Simulation summary

[r²SCAN+U] F8K2NaPu (space group I4/mmm): atomic volume = 15.5 Å^3/atom
[r²SCAN+rVV10] C12H30N2O14 (space group P-1): number of 2p electrons per carbon atom in filled states = 2.8, VBM-referenced center of mass of the occupied C 2p partial DOS = -4.99 eV, number of 1s electrons per hydrogen atom in filled states = 0.7, VBM-referenced center of mass of the occupied H 1s partial DOS = -5.19 eV, number of 2p electrons per oxygen atom in filled states = 4.5, VBM-referenced center of mass of the occupied O 2p partial DOS = -3.76 eV
[r²SCAN+rVV10] As2Au2K3Na (space group Pm): computed minimum direct band gap with spin-orbit coupling = 1.05 eV
[r²SCAN+rVV10 shifted to the HSE06 gap] K3Y2CrSe6 (space group C2/m): computed blueshift of the absorption onset from the bandgap = 0.20 eV, direct absorption edge (α = 10 μm⁻¹) = 2.38 eV, 589 nm absorption coefficient due to k-conserving transitions = 0.00 per μm, photovoltaic efficiency limit of a 0.5 μm film from direct optical transitions = 15.9 %
[r2SCAN] Rh5TaZr6 (space group Immm): free-carrier plasma frequency = 3.62 eV, square root of the mean-square Fermi velocity = 3.41 ×10⁵ m/s, bulk resistivity × electron mean free path = 14.0 ×10⁻¹⁶ Ω m², lowest plasma frequency ωp = 3.19 eV, ħω_p (max) = 4.11 eV, ρλ product along the best axis = 11.5 ×10⁻¹⁶ Ω m²
[r2SCAN] LaPdZn11 (space group C2/m): optical absorption per unit volume of a small spherical particle in water between 400 and 700 nm = 13 μm²/μm³, optical absorption per unit volume of a small spherical particle in water between 700 and 1350 nm = 3.6 μm²/μm³
[r2SCAN] Ba4GaZn3 (space group Pmm2): number of 4p electrons per gallium atom in filled states = 3.6, band center ε_4p − EF of occupied Ga states = -1.44 eV
[r2SCAN] SrIr2In2 (space group P21/m): average QTAIM charge of Sr = 1.43 e, average QTAIM charge of Ir = -1.18 e, average QTAIM charge of In = 0.47 e
[r²SCAN shifted to the HSE06 gap] CoC6N6H3 (space group P-31m): real part of the refractive index at 589 nm with the electric field perpendicular to c = 1.69, real part of the refractive index for E ∥ c at 589 nm = 1.75
[r2SCAN] CaNi4Ga6 (space group P-6m2): nearest-neighbour Ni–Ga distance = 2.40 Å, nearest-neighbour Ca–Ga distance = 3.07 Å
[r²SCAN + SOC] Br7CaNa5 (space group Cmcm): r2SCAN+SOC band gap = 4.68 eV
[HSE06] BrCl4Tl5 (space group R-3m): computed direct band gap = 2.91 eV, computed band gap with SOC = 2.69 eV, computed minimum direct band gap with spin-orbit coupling = 2.69 eV
[r2SCAN] La4Sn8Zn (space group Pmm2): atomic volume = 28.8 Å^3/atom
[r2SCAN] Ba2AgUO6 (space group C2/m): electron effective mass m* = 10.00 m₀
[r2SCAN] LuGaTeO6 (space group P312): in-plane (ab) electron effective mass = 0.42 m₀, electron mass parallel to the c-axis = 0.46 m₀
[r2SCAN] Br6CuI2Rb (space group P-1): r²SCAN energy gap without spin-orbit interaction = 0.32 eV
[r2SCAN] PdPtAgIn (space group F-43m): N(EF) including spin-orbit coupling = 0.38 per eV per atom
[r2SCAN] BSeZr2 (space group R-3m): absolute value of eQV_zz/h at the boron nucleus = 0.052 MHz, B NQR frequency ν_NQR (highest line) = 0.026 MHz, Vzz at the Se nucleus = 3.36 ×10²¹ V/m², asymmetry parameter of the electric field gradient at Se = 0.00
[r2SCAN] GeHf (space group Cmcm): ε″ (interband, 3 eV) = 14, ε″ (interband, 5 eV) = 14
[r²SCAN+rVV10] Ba2PSb2Sc2 (space group I4/mmm): mean interband ε″ (800–2500 nm) = 7.8
[r2SCAN] IrMg6Pd2 (space group P-3m1): optical absorption per unit volume of a small spherical particle in water between 400 and 700 nm = 22 μm²/μm³, optical absorption per unit volume of a small spherical particle in water between 700 and 1350 nm = 4.1 μm²/μm³
[r2SCAN] As2CaHK3O8 (space group C2/m): Vzz at the Ca nucleus = -0.60 ×10²¹ V/m², asymmetry parameter of the electric field gradient at Ca = 0.08, absolute value of eQV_zz/h at the calcium nucleus = 0.591 MHz, Ca NQR frequency ν_NQR (highest line) = 0.127 MHz, Vzz at the H nucleus = -0.32 ×10²¹ V/m², asymmetry parameter of the electric field gradient at H = 0.80
[r2SCAN] As3La4O4 (space group Amm2): elastic modulus c44 = 38.7 GPa, elastic modulus c55 = 24.1 GPa, elastic modulus c66 = 50.4 GPa
[r²SCAN+rVV10] HgC4N2H4Br2 (space group Imma): number of 1s electrons per hydrogen atom in filled states = 0.6, VBM-referenced center of mass of the occupied H 1s partial DOS = -6.35 eV, number of 4p electrons per bromine atom in filled states = 5.6, VBM-referenced center of mass of the occupied Br 4p partial DOS = -1.48 eV